Computed values

Within DFT-HSE06, PdSe$_{6}$Br$_{2}$ (#2) is found to have a computed direct band gap of 1.62 eV and a computed band gap with SOC of 1.60 eV.
Al$_{10}$Rh$_{2}$La (#63) was studied in DFT-r2SCAN, where its interband part of Im ε(ω) at a photon energy of 0.5 eV equals 70, its interband part of Im ε(ω) at a photon energy of 0.75 eV equals 56, its interband part of Im ε(ω) at a photon energy of 1 eV equals 45, its interband part of Im ε(ω) at a photon energy of 1.25 eV equals 40, its interband part of Im ε(ω) at a photon energy of 1.5 eV equals 35 and its interband part of Im ε(ω) at a photon energy of 2 eV equals 33.
Au$_{5}$CuLa$_{6}$ (#71) was studied in DFT-r2SCAN, where its La 5d contribution to N(E$_{F}$) in states per eV per La atom equals 1.06, its La 4f contribution to N(E$_{F}$) in states per eV per La atom equals 0.14, its Cu 3d contribution to N(E$_{F}$) in states per eV per Cu atom equals 0.11 and its Au 5d contribution to N(E$_{F}$) in states per eV per Au atom equals 0.10.
Within r²SCAN+rVV10, Pu$_{2}$CeNaSe$_{4}$ (#10) is found to have a magnitude of the spin contribution to the cerium magnetic moment in the presence of SOC of 1.04 Bohr magnetons and a magnitude of the spin contribution to the plutonium magnetic moment in the presence of SOC of 4.92 Bohr magnetons.
Ti2AlN (R3m) was studied in DFT-r2SCAN, where its wavelength of the reflectance dip equals 580 nm and its reflectance at the local minimum of the reflection spectrum equals 47 %.
CrTiO$_{8}$S (#1) was studied in DFT-r2SCAN, where its average Bader volume per Cr atom equals 7.4 Å³, its average Bader volume per Ti atom equals 6.9 Å³, its average Bader volume per S atom equals 3.5 Å³ and its average Bader volume per O atom equals 16.4 Å³.
Ir$_{4}$YLaSi$_{4}$ (#123) was studied in DFT-r2SCAN, where its Fermi-level DOS including spin-orbit effects equals 0.34 per eV per atom and its cohesive energy E$_{c}$ including the spin-orbit interaction equals 6.34 eV atom⁻¹.
Within DFT-HSE06, Ti$_{2}$Rb$_{3}$Br$_{9}$ (#36) is found to have a magnitude of the largest Ti magnetic moment within atomic spheres of 0.84 Bohr magnetons.
Within r²SCAN+rVV10, In$_{2}$Eu$_{6}$NH (#225) is found to have an average Bader volume per Eu atom of 23.3 Å³, an average Bader volume per In atom of 47.4 Å³, an average Bader volume per N atom of 15.0 Å³ and an average Bader volume per H atom of 10.5 Å³.
Within DFT-r2SCAN, Ir$_{2}$RhMg (#44) is found to have a stiffness coefficient c$_{44}$ of 96.4 GPa, a stiffness coefficient c$_{55}$ of 132 GPa and a stiffness coefficient c$_{66}$ of 87.7 GPa.
Within DFT-r2SCAN, Co$_{2}$PuSi$_{2}$ (#139) is found to have a real part of the dielectric constant at a wavelength of 633 nm of 0.11 and an Im(ε) at 633 nm of 21.
Within DFT-r2SCAN, Au$_{4}$Mg$_{2}$Ca$_{3}$ (#12) is found to have an unscreened Drude plasma energy of 4.28 eV, a smallest eigenvalue of the unscreened plasma frequency tensor of 3.68 eV, a ħω of the lowest plasmon of 8.44 eV, a −Re(ε)/Im(ε) at a wavelength of 633 nm of 0.94, a solar absorptance α$_{s}$ (opaque) of 31 % and a VLT (10 nm film) of 38 %.
GaIr$_{2}$CaP (#129) was studied in DFT-r2SCAN, where its L* value equals 75, its a* equals 5, its colour coordinate b* equals -2 and its chroma in the CIE L*a*b* colour space equals 5.
Within DFT-r2SCAN, iridium-193 Mössbauer spectra of ZnCuIrMg (#216) is found to have an Ir Mössbauer isomer shift with respect to iridium metal of 0.20 mm/s and an Ir Mössbauer ΔE$_{Q}$ of 0.00 mm/s.
Within r²SCAN+rVV10, Sc$_{2}$Br$_{2}$Cl (#12) is found to have a volume of 26.7 Å³ per atom.
Within DFT-r2SCAN, Ti3Cu2Zn (P2/m) is found to have a ⟨q$_{Bader}$⟩(Ti) of 1.09 e, a ⟨q$_{Bader}$⟩(Cu) of -1.14 e and a ⟨q$_{Bader}$⟩(Zn) of -0.99 e.
Within DFT-r2SCAN, Al$_{2}$Cu$_{3}$Mg$_{2}$ (#166) is found to have a mean interband ε″ (800–2500 nm) of 17.
AlZn$_{3}$Sr (#107) was studied in DFT-r2SCAN, where its average Bader volume per Sr atom equals 19.4 Å³, its average Bader volume per Zn atom equals 21.7 Å³ and its average Bader volume per Al atom equals 18.3 Å³.
Within DFT-r2SCAN, AcO$_{2}$H$_{2}$Cl (#62) is found to have a volume of 14.5 Å³ per atom.
Tl$_{4}$Ba (#12) was studied in DFT-r2SCAN, where its spectral width of the indefinite-permittivity range equals 0.00 eV and its mean interband ε″ (800–2500 nm) equals 51.
BaCa2SbAs (P4mm) was studied in r²SCAN+rVV10, where its d$_{NN}$(Ca–As) equals 2.81 Å, its d$_{NN}$(Ba–As) equals 3.11 Å and its d$_{NN}$(Ca–Sb) equals 3.25 Å.
Pd$_{3}$Fe (#194) was studied in DFT-r2SCAN (remark: metallic, and in good metals electrons carry most of the heat), where its ratio of bulk to shear moduli (K/G) equals 3.79, its longitudinal acoustic velocity equals 4.81 km/s, its transverse speed of sound equals 2.12 km/s, its average sound velocity equals 2.40 km/s, its Debye temperature θ$_{D}$ equals 293 K and its κ$_{min}$ equals 0.85 W/mK.
InIrSe3 (C2/m) was studied in r²SCAN+rVV10, where its ⟨q$_{Bader}$⟩(In) equals 1.14 e, its ⟨q$_{Bader}$⟩(Ir) equals 0.29 e and its ⟨q$_{Bader}$⟩(Se) equals -0.48 e.
Within r²SCAN+rVV10, MnCuKTe$_{3}$ (#11) is found to have a saturation magnetisation μ_0M_s of 0.23 T and a spin polarisation P(E$_{F}$) of 66 %.
In$_{2}$KF$_{8}$ (#12) was studied in DFT-r2SCAN, where its hole effective mass along [010] equals 2.2 mₑ and its hole effective mass along [100] equals 14 mₑ.
As measured, CaTe (B1, Fm-3m) has a density of 4.33 g/cm³. calcium telluride (#221) was studied in r²SCAN+rVV10 (remark: elastically unstable), where its ρ equals 4.70 g cm⁻³.
Within DFT-r2SCAN, Ca3Si9B36C (R3m) is found to have an electron DOS mass m$_{de}$ of 1.1 mₑ, a N$_{c}$ at room temperature of 2.9e+19 cm^-3, an energy difference between the first and second conduction bands of 0.34 eV, a hole effective mass of 0.87 mₑ, a hole DOS effective mass of 1.9 mₑ and a valence-band effective DOS at room temperature of 6.7e+19 cm^-3.
HgAg$_{2}$GeTe$_{3}$Se (#8) was studied in r²SCAN+rVV10, where its stiffness coefficient c$_{44}$ equals 16.6 GPa, its stiffness coefficient c$_{55}$ equals 20.5 GPa, its stiffness coefficient c$_{66}$ equals 8.3 GPa, its stiffness coefficient c$_{15}$ equals -0.5 GPa, its stiffness coefficient c$_{25}$ equals 2.7 GPa and its stiffness coefficient c$_{35}$ equals 0.8 GPa.
Within DFT-r2SCAN, K$_{2}$NaO$_{8}$ (#2) is found to have an electron effective mass at 21° from the b axis of 2.8 mₑ, an effective mass m$_{n}$* for electrons 14° away from [1−11] of 6.9 mₑ and an effective mass m$_{n}$* for electrons 25° away from [11−1] of 11 mₑ.
PuCuLiS$_{3}$ (#11) was studied in DFT-r2SCAN, where its computed band gap with SOC equals 0.00 eV.
Within DFT-r2SCAN, NpAc$_{3}$N$_{4}$ (#31) is found to have a 5f orbital population per Np atom (occupied states) of 4.0, a centroid of the occupied Np 5f PDOS (E$_{F}$ = 0) of -0.61 eV, a 2p orbital population per N atom (occupied states) of 3.8 and a centroid of the occupied N 2p PDOS (E$_{F}$ = 0) of -2.86 eV.
Pd$_{5}$Mg$_{2}$Sc (#139) was studied in DFT-r2SCAN, where its d$_{NN}$(Mg–Pd) equals 2.70 Å, its closest Pd–Pd contact distance equals 2.82 Å and its d$_{NN}$(Sc–Pd) equals 2.82 Å.